{"formula": "BaPt2SnBi", "sg": "P21/m", "case": "(101) surface", "xc": "r²SCAN", "E_surf [J/m^2]": 0.74}
{"formula": "orthorhombic BaNb2O6", "sg": "C2221, No. 20", "case": "(100)-oriented surface", "xc": "r²SCAN", "E_surf [J/m^2]": 0.95}
{"formula": "cubic PtIn6Ga2O8", "sg": "Fm-3m, No. 225", "case": "(111)-oriented surface", "xc": "r²SCAN", "E_surf [J/m^2]": 0.67}
{"formula": "TbPO4", "sg": "P21/c", "case": "(011) surface", "xc": "r²SCAN", "E_surf [J/m^2]": 0.65}
{"formula": "AlAsO3", "sg": "R-3", "case": "(0001) surface", "xc": "r²SCAN+D4", "E_surf [J/m^2]": 0.12}
{"formula": "tetragonal MnSn2O6", "sg": "P42/mnm, No. 136", "case": "(210)-oriented surface", "xc": "r²SCAN", "remark": "may be polar", "E_surf [J/m^2]": 1.48}
{"formula": "monoclinic SrLaTa2O3N3", "sg": "Cm, No. 8", "case": "(11-2)-oriented surface", "xc": "r²SCAN", "E_surf [J/m^2]": 1.46}
{"formula": "monoclinic ordered CuInTe1.5S0.5", "sg": "C2, No. 5", "case": "(110)-oriented surface", "xc": "r²SCAN+rVV10", "E_surf [J/m^2]": 0.50}
{"formula": "rhombohedral Zr3ON", "sg": "R-3, No. 148", "case": "(10-14)-oriented surface", "xc": "r²SCAN", "E_surf [J/m^2]": 1.97}
{"formula": "cubic YGa3", "sg": "Pm-3m, No. 221", "case": "(100)-oriented surface", "xc": "r²SCAN", "E_surf [J/m^2]": 0.88}
{"formula": "Hf2Pd3Zn", "sg": "P4mm", "case": "(001) surface", "xc": "r²SCAN", "E_surf [J/m^2]": 1.94}
{"formula": "rhombohedral Sr3Pd2", "sg": "R-3, No. 148", "case": "(10-11)-oriented surface", "xc": "r²SCAN+rVV10", "E_surf [J/m^2]": 0.65}
{"formula": "AuGaO2", "sg": "P63/mmc", "case": "(10-11) surface", "xc": "r²SCAN", "remark": "may be polar", "E_surf [J/m^2]": 1.16}
{"formula": "orthorhombic Li3Cd2In3", "sg": "Immm, No. 71", "case": "(114)-oriented surface", "xc": "r²SCAN+rVV10", "E_surf [J/m^2]": 0.66}
{"formula": "orthorhombic YVFe11", "sg": "Imm2, No. 44", "case": "(101)-oriented surface", "xc": "r²SCAN", "E_surf [J/m^2]": 2.20}
{"formula": "trigonal BiCrTeO6", "sg": "P-31c, No. 163", "case": "(10-13)-oriented surface", "xc": "r²SCAN", "E_surf [J/m^2]": 1.01}